monoclinic Rb5AgC2O6F2 (#6) was studied in GGA-PBEsol, where its volume equals 18.2 Å³/atom.

Within SCAN, rhombohedral ZnAlSbS (#160) is found to have a theoretical smallest direct gap of 0.177 eV.

cubic Co3NiSi8 (#221) (+3% biaxial strain parallel to (110)) was studied in HISS, where its density of states within about 0.4 eV of the Fermi level equals 0.227 states/eV per atom, its energy relative to the unstrained cell equals 17.49 meV/atom and its mean in-plane stress, positive in tension equals 7.682 GPa.

Within GGA-PBEsol, rhombohedral NaSc2BiO6 (#146) is found to have a lowest optical phonon at the zone centre (negative if imaginary) of 141.7 cm⁻¹, a mean electronic relative permittivity of 5.041 and a long-wavelength refractive index (mean over directions) of 2.245.